Calculated properties

Within ωB97M-V/SMD//B3LYP-D4 with 12 explicit outer waters plus a DLPNO-CCSD(T) correction found without them, the aqueous-phase ligand exchange [In(NO3)(H2O)5]²⁺ + NO3⁻ → [In(NO3)2(H2O)4]⁺ + H2O (ligand, in any protonation state: nitrate) (remark: the same calculation in ωB97M-V/SMD missed its lab check; the method's mean absolute error on like measurements is 2.3 log units) is found to have a log10 of the binding constant at 25 °C of 2.6.
Gadolinium incorporated on the indium sublattice in InAl7N8 (space group #8) (atomically ordered alloy) was studied in HSE, where its zero phonon line (electron capture at charge +1) equals 4.17 eV, its relaxation energy (electron capture at charge +1) equals 0.73 eV, its mean phonon energy (electron capture at charge +1) equals 69 meV, its lower bound on the Huang Rhys factor (electron capture at charge +1) equals 10.6, its classical barrier to nonradiative capture (electron capture at charge +1) equals 4.02 eV and its emission peak if radiative (electron capture at charge +1) equals 3.44 eV.
NaBi (space group P4/mmm) (r2SCAN structure) was studied in r²SCAN with spin–orbit coupling (remark: without dispersion, so weakly bound layers or chains may lie too far apart; the lattice has imaginary phonons at 295 K in one or more functionals), where its mean Fermi velocity equals 11.8 ×10⁵ m/s.
Within LAK on r²SCAN geometries, an O atom (of a hydroxyl; neighbours In at 2.07 Å (which has 5 O), In at 2.26 Å (7 O); H at 0.983 Å; 0.98 Å from the defect) at interstitial H (charge -1; as a hydroxyl; nearest metals In at 2.4 Å, In at 2.5 Å, In at 2.9 Å, Ga at 2.9 Å and Ga at 3.3 Å) in In-Ga-Zn oxide (amorphous, 3:1:1 metal atomic ratio) (remark: such values missed their lab check; a learned potential made the glass; metals trap two of the electrons, and in HSE06 such forms are almost never as stable as charge +1) is found to have a quadrupole coupling C_Q of ¹⁷O of 6.27 MHz and a field-gradient asymmetry η of 0.81.
AlH(CH3)2_ad on the NiAl(110) facet terminated by both Al and Ni and already bearing Cl adatoms at an areal density of 7.5 nm⁻² (surface cell area 0.94 nm²) was studied in rev-vdW-DF2 (remark: the layer rearranges into a higher form than its reference, and a lower one may exist), where its shortest bond from adsorbate Al to surface Ni equals 2.53 Å, its shortest bond from adsorbate Al to surface Al equals 2.81 Å, its shortest bond from adsorbate C to surface Al equals 2.42 Å, its shortest bond from adsorbate H to surface Ni equals 1.53 Å, its longest Al-C bond length within the adsorbate equals 2.04 Å and its Al-H bond length within the adsorbate equals 1.90 Å.
Within r²SCAN+rVV10//rev-vdW-DF2, WOF* → WF* + O* on W(110) (remark: the same calculation in rev-vdW-DF2 missed its lab check) is found to have an activation barrier from the adsorbed reactant of 0.78 eV.
gaseous ZrF4(NHMe2) (name: (dimethylamine)tetrafluorozirconium) was studied in binary-encounter-Bethe (BEB) theory on Hartree-Fock orbitals with an ωB97M-V threshold (remark: not checked against measurements; Hartree-Fock's electronic state may differ from DFT's), where its electron-impact ionization rate coefficient (Maxwellian electrons, kT = 2 eV) equals 6.7e-17 m³/s, its electron-impact ionization rate coefficient (Maxwellian electrons, kT = 3 eV) equals 8.4e-16 m³/s, its electron-impact ionization rate coefficient (Maxwellian electrons, kT = 5 eV) equals 8.4e-15 m³/s and its electron-impact ionization rate coefficient (Maxwellian electrons, kT = 10 eV) equals 6.3e-14 m³/s.
F on O's site in a stack of orthorhombic Hf0.5Zr0.5O2 between TiN(111) electrodes (8.6 Å from the electrode's outer plane at interface 2, in the orthorhombic Hf0.5Zr0.5O2, at a site bonded to 2 Hf + 1 Zr, 6.3×10¹³ per cm²) was studied in HSE (remark: one site in one model; run without spin), where its number of Bader electrons that the electrode gains from the defect equals 0.12, its length of the F atom's shortest bond, to Hf equals 2.15 Å and its Bader charge of the F atom equals -0.83 e.
Within transition-state theory on r²SCAN+rVV10, the reaction [C4H10O3P]H* + HfCl4 → [C4H10O3P]HfCl3* + HCl at a full inhibitor layer of butylphosphonic acid (bound by BuPO3H2 + OH* → PC4H10O3* + H2O; 4.5 per nm²), less one molecule per cell, on hydroxylated m-ZrO2(-111) with 4.5 bridging OH/nm² (cell footprint 1.33 nm², gas pressure set to 10 Pa) (remark: not checked against measurements; an unconfirmed saddle; the reference layer relaxed to a lower form; with estimated vibrations) is found to have a Arrhenius activation energy of the reaction from the adsorbed state (250 °C) of 0.47 eV, a log10 of the prefactor of the reaction from the adsorbed state in s⁻¹ (250 °C) of 12.2, a log10 of the rate constant of the reaction from the adsorbed state in s⁻¹ (250 °C) of 7.7 and a log10 of the reaction probability per collision (250 °C) of -5.4.
the reaction CuCl* → Cu* + Cl* on Al-terminated θ-CuAl2(001) precovered with 4.1 CH3 per nm² (surface cell area 1.46 nm²) was studied in harmonic transition-state theory on r²SCAN+rVV10//rev-vdW-DF2 (remark: the same calculation in rev-vdW-DF2 missed its lab check on clean surfaces' barriers; the surface itself rearranges; no saddle, as the path falls straight to the products), where its log10 of the reaction probability per collision from the gas (300 °C, if the layer doesn't block it) equals 0.0.
polar orthorhombic (Pca21) ZrO2 with Ge on 6.25% of the cation sites (stress-free, one quasi-random Zr30Ge2O64 cell, single domain, axis 1 the long one and 3 along the polarization as counted from fluorite) was studied in GGA-PBEsol (remark: not checked against measurements), where its piezoelectric constant d33 equals -2.3 pm/V, its piezoelectric constant d31 equals -5.2 pm/V, its piezoelectric constant d32 equals -3.1 pm/V, its piezoelectric constant d15 equals -6.1 pm/V, its piezoelectric constant d24 equals 13.9 pm/V and its piezoelectric constant d33,f of a clamped film (along c) equals -4.78 pm/V.
polar orthorhombic (Pca21) HfO2 with Ce on 6.25% of the cation sites ((001) epitaxial film, -2% biaxial strain, alloy modeled by one Hf30Ce2O64 SQS) was studied in r²SCAN+rVV10, where its effective coordination number of Ce equals 6.7, its mean bond length of Ce equals 2.243 Å, its effective coordination number of Hf equals 6.8, its mean bond length of Hf equals 2.118 Å, its effective coordination number of O equals 3.4 and its mean bond length of O equals 2.121 Å.
Within LAK + Landauer transport, P at the Σ9 (221)[1-10] symmetric tilt grain boundary in fcc Cu (substituting for Cu, 2.61 solute atoms per nm²) (remark: the same calculation in r2SCAN missed its lab check on pure metals' clean boundaries; may not be converged) is found to have a specific resistance added to the clean boundary's of 0.178 fΩ m², a specific resistance of 0.433 fΩ m², a mean electron reflection probability of 33.0 % and a Landauer conductance per area of 0.7621 ×10¹⁵ S/m².
Within transition-state theory on HSE06-D3(BJ)//r²SCAN+rVV10, the reaction O-H* + Ru(EtCp)2 → O-Ru(EtCp)* + EtCpH (Ru(EtCp)2 = bis(ethylcyclopentadienyl)ruthenium) at a full inhibitor layer of bis(dimethylamino)dimethylsilane (bound by SiMe2(NMe2)2 + H* → SiC4H12N* + C2H7N; 3.1 per nm²), less one molecule per cell, on amorphous Ta2O5 with 4.7 OH per nm² (1.27 nm² cell, gas at 10 Pa) (remark: not checked against measurements; no saddle was found; one patch of a glass that a learned potential made; the products lie above the transition state; the slab has a lower form; with estimated vibrations) is found to have a log10 of the net rate per site in s⁻¹, ignoring competing reactions (150 °C) of -19.0, a log10 of the net rate per site in s⁻¹, ignoring competing reactions (250 °C) of -14.5 and a log10 of the net rate per site in s⁻¹, ignoring competing reactions (350 °C) of -11.5.
gaseous RhCp(SMe2) (name: (cyclopentadienyl)(dimethyl sulfide)rhodium) was studied in ωB97M-V without VV10//ωB97X-D3(BJ) (remark: a ground state's spin is unsure), where its dipole moment equals 3.57 D.
Within ωB97M-V//ωB97X-D3(BJ), the gas-phase dissociation Hf(NMe2)3(OH)⁻ → Hf(NMe2)2(OH)⁻ + NMe2 (remark: not checked against measurements; more diffuse functions might bind the anion more; the ion is at best metastable) is found to have a dissociation energy at 0 K of 3.17 eV.